## Ta4Co7Ge6 (Im-3m)
DFT-PBEsol results
magnetic moment: 0.26 μ_B/atom